First-principles data

## iron fluoride FeF3 in P42/mnm
r2SCAN+U results
net moment: 0.0 μB per atom

## barium gallium carbide BaGa4C5 in Cmcm
r2SCAN+rVV10 results
net moment: 0.0 μB per atom